{"formula": "formation of Al(CH3CH(CH2)CH3)2Cl* and Cu* from Al(CH3CH(CH2)CH3)2* and CuCl* on the Al-terminated (001) facet of θ-phase CuAl2", "xc": "rev-vdW-DF2", "remark": "this method puts whole depositions too far uphill; the surface itself rearranges", "reaction energy relative to isolated adsorbed species, without coadsorbate interactions [eV]": -0.27}
{"formula": "Ru(0001) (clean surface)", "case": "tetrakis(ethylmethylamido)hafnium adsorbed on a full inhibitor layer of butylphosphonic acid (bound by BuPO3H2 → PC4H10O3* + ½ H2; 5.7 per nm²), less one molecule per cell,, in-plane cell area 1.57 nm², pressure of the gas 10 Pa", "xc": "transition-state theory on r²SCAN+rVV10", "remark": "not checked against measurements; the reference layer relaxed to a lower form; with estimated vibrations", "base-10 logarithm of the equilibrium fractional coverage of the intact adsorbate at 250 °C, without reactions": -10.9}